formula  case  theory  remark  C_Q(¹⁷O) [MHz]
amorphous InGaZnO4 of low density (5.24 g/cm³)  O atom (bonded to 1 In and 2 Ga at 1.83 to 2.06 Å), defect-free, quenched sample 2  HSE06 on r2SCAN geometries  such values missed their lab check; a learned potential made the glass  5.14